With r2SCAN+SOC, we obtain for a Hf_Zr center in Zr2V3Ru [P63/mmc] (1 out of 12) a density of electronic states g(E) within roughly 0.4 eV on either side of the Fermi level of 0.954 states/eV per atom.
Calculations on Ba4In2O [P21/m] with HSE12 yield a density of electronic states g(E) within roughly 0.4 eV on either side of the Fermi level of 0.528 states/eV per atom.
With DFT (PBEsol), we obtain for Ti6Cu4In5Pb [Amm2] a density of electronic states g(E) within roughly 0.4 eV on either side of the Fermi level of 0.774 states/eV per atom.
With BEEF-vdW, we obtain for a Sn_Sb center (site 2 of 2) in Y5ScSb6 [C2/m] (1 out of 18) a density of electronic states g(E) within roughly 0.4 eV on either side of the Fermi level of 0.217 states/eV per atom.
With vdW-DF-cx, we obtain for 1T-TaS2 [P-3m1] a density of electronic states g(E) within roughly 0.4 eV on either side of the Fermi level of 0.462 states/eV per atom.
With DFT (PBEsol), we obtain for a neutral V_Ca center in Ca2Cu3Ge [P63/mmc] (36-atom simulation cell) a density of electronic states g(E) within roughly 0.4 eV on either side of the Fermi level of 0.381 states/eV per atom.
With optB88-vdW, we obtain for Ir7Ga [Fm-3m] a density of electronic states g(E) within roughly 0.4 eV on either side of the Fermi level of 0.840 states/eV per atom.
With DFT (PBEsol), we obtain for an Ag_Ti center in TiCoGe [P31m] (1 out of 9) a density of electronic states g(E) within roughly 0.4 eV on either side of the Fermi level of 0.795 states/eV per atom, a cell spin magnetic moment of 0.000 μB and a maximum site-projected spin moment of 0.000 μB.
With DFT (r2SCAN), we obtain for a neutral Mg_Sn center (5-fold site) in Sr2Mg4Sn3Bi [P-4m2] (30-atom simulation cell) a density of electronic states g(E) within roughly 0.4 eV on either side of the Fermi level of 0.268 states/eV per atom.
Calculations on a Zn_Au center in PdAuAg6 [P-6m2] (1 out of 6) with vdW-DF3-opt1 yield a density of electronic states g(E) within roughly 0.4 eV on either side of the Fermi level of 0.273 states/eV per atom.
Calculations on HfFe6Zn6 [C2/m] with hybrid DFT (HSE06) yield a density of electronic states g(E) within roughly 0.4 eV on either side of the Fermi level of 0.392 states/eV per atom, a spin polarization near the Fermi level of -15.12 % and a maximum site-projected spin moment of 3.058 μB.
With rMS-RPBEl, we obtain for a neutral Au_Ru center in ZrRuAu2 [P4/mmm] (32-atom simulation cell) (remark: doubtful) a density of electronic states g(E) within roughly 0.4 eV on either side of the Fermi level of 0.532 states/eV per atom.
Calculations on an I_Te center (site 1 of 2) in Y4SnPTe2 [P2/m] (1 out of 8) with hybrid DFT (HSE06) yield a density of electronic states g(E) within roughly 0.4 eV on either side of the Fermi level of 0.291 states/eV per atom.
Calculations on an Au_Cu center in CuO [P42/mmc] (1 out of 16) with HISS yield a density of electronic states g(E) within roughly 0.4 eV on either side of the Fermi level of 0.382 states/eV per atom.
With DFT (PBEsol), we obtain for a neutral Ge_i center in SrMgZn2Ge2 [P-3m1] (24-atom simulation cell) a density of electronic states g(E) within roughly 0.4 eV on either side of the Fermi level of 0.278 states/eV per atom.
Calculations on LaY3Si4 [Amm2] with DFT (PBEsol) yield a density of electronic states g(E) within roughly 0.4 eV on either side of the Fermi level of 0.589 states/eV per atom, a Hill-averaged shear modulus GH of 60.81 GPa, a Young's modulus (Voigt–Reuss–Hill average) of 147.6 GPa, an ω_max(Γ) of the simulation cell of 380.6 cm-1, an E_mix (ref. LaSi and YSi, both Cmcm) of 30.29 meV per atom and a Poisson's ratio from the Hill-averaged bulk and shear moduli of 0.213.
With DFT (LDA), we obtain for a neutral C_i center in LaAl2C2 [P-3m1] (30-atom simulation cell) a density of electronic states g(E) within roughly 0.4 eV on either side of the Fermi level of 0.212 states/eV per atom.
Calculations on a Cr_Nb center (site 2 of 3) in TiNb7 [I4/mmm] (1 out of 28) with optPBE-vdW yield a density of electronic states g(E) within roughly 0.4 eV on either side of the Fermi level of 1.512 states/eV per atom.
With DFT (r2SCAN), we obtain for CaLa2Ag3Au3 [P-62m] a density of electronic states g(E) within roughly 0.4 eV on either side of the Fermi level of 0.614 states/eV per atom and an E_mix (ref. CaLa2Ag6 and CaLa2Au6, both P6/mmm) of -28.38 meV per atom.
With DFT (r2SCAN), we obtain for a neutral O_i center in HfFe2B2 [I4/mmm] (40-atom simulation cell) a density of electronic states g(E) within roughly 0.4 eV on either side of the Fermi level of 0.439 states/eV per atom, a spin polarization near the Fermi level of -8.05 %, a cell spin magnetic moment of 1.355 μB and a maximum site-projected spin moment of 1.980 μB.
Calculations on a neutral V_Y center (next to 3 Pt and 3 Se) in Y8Pt3PSe4 [R-3m] (32-atom simulation cell) with DFT (r2SCAN) yield a density of electronic states g(E) within roughly 0.4 eV on either side of the Fermi level of 0.545 states/eV per atom.
Calculations on Sb substituting for Te (site 2 of 2) in Pt2SSe2Te [Cm] (16.7% Sb) with HSE06+D3(BJ) yield a density of electronic states g(E) within roughly 0.4 eV on either side of the Fermi level of 0.142 states/eV per atom.
Calculations on Nb8MoRh7 [Fmmm] (close pair) with DFT (r2SCAN) yield a density of electronic states g(E) within roughly 0.4 eV on either side of the Fermi level of 0.856 states/eV per atom.
With hybrid DFT (HSE06), we obtain for a Sr_Sc center (next to 2 As, 3 P and 1 Sb) in Sc6P3As2Sb [P-1] (1 out of 18) a density of electronic states g(E) within roughly 0.4 eV on either side of the Fermi level of 0.121 states/eV per atom.
Calculations on Si substituting for V (12-fold site) in V5Se4 [I4/m] (10% Si) with mTASK yield a density of electronic states g(E) within roughly 0.4 eV on either side of the Fermi level of 0.445 states/eV per atom.
Calculations on Na3CaTa4N8 [R-3m] with BEEF-vdW yield a density of electronic states g(E) within roughly 0.4 eV on either side of the Fermi level of 0.201 states/eV per atom.
Calculations on Ti3C2Si [P63/mmc] with DFT (PBEsol) yield a density of electronic states g(E) within roughly 0.4 eV on either side of the Fermi level of 0.298 states/eV per atom.
Calculations on La2Pd5Si2 [P4/mmm] with BEEF-vdW yield a density of electronic states g(E) within roughly 0.4 eV on either side of the Fermi level of 0.467 states/eV per atom.
With optB88-vdW, we obtain for a Cu_Pd center (site 1 of 4) in Pd9Au2Zn [P4/mmm] (1 out of 18) a density of electronic states g(E) within roughly 0.4 eV on either side of the Fermi level of 1.002 states/eV per atom.
With LDA+U, we obtain for a Sc_Ca center in SrCa2Mg9 [R-3m] (1 out of 8) a density of electronic states g(E) within roughly 0.4 eV on either side of the Fermi level of 0.664 states/eV per atom.
Calculations on a S_As center in CdSnGePAs [P1] (1 out of 7) with hybrid DFT (HSE06) yield a density of electronic states g(E) within roughly 0.4 eV on either side of the Fermi level of 0.105 states/eV per atom.
Calculations on W2B3 [Imm2] with DFT (r2SCAN) yield a density of electronic states g(E) within roughly 0.4 eV on either side of the Fermi level of 0.256 states/eV per atom.